First-principles data

ordered Mg<sub>0.25</sub>Hg<sub>0.75</sub>Te<sub>0.25</sub>Se<sub>0.75</sub> (#8) by r2SCAN => formation energy -0.5 eV per atom
TiInPd<sub>2</sub> (#123) by PBEsol => formation energy -0.6 eV per atom
TiAgAl6 (P4/mmm) by optB88-vdW (remark: doubtful: it includes the strain energy of another functional's geometry) => formation energy -0.1 eV per atom
Al<sub>2</sub>Co<sub>3</sub>V (#123) by PBEsol => formation energy -0.5 eV per atom
Al<sub>2</sub>CuKSe<sub>4</sub> (#82) by HSE06 => formation energy -0.9 eV per atom
ordered CsK<sub>1.5</sub>Na<sub>0.5</sub>H<sub>2</sub>F (#5) by LDA => formation energy -1.0 eV per atom
K<sub>4</sub>H<sub>3</sub>F (#139) by PET-MAD-S 1.6 (machine-learned potential) => formation energy -1.0 eV per atom
Al<sub>2</sub>GaCu<sub>2</sub> (#164) by optB88-vdW => formation energy -0.1 eV per atom
MgSi (#62) by HSE06 (remark: doubtful: it includes the strain energy of another functional's geometry) => formation energy 0.0 eV per atom
ordered AgGaS<sub>0.5</sub>Se<sub>1.5</sub> (#5) by PET-OMAD-S (machine-learned potential) => formation energy -0.4 eV per atom
AuCs<sub>3</sub>I<sub>2</sub> (#139) by PBEsol => formation energy -1.2 eV per atom
AgSb (#38) by PBEsol => formation energy 0.2 eV per atom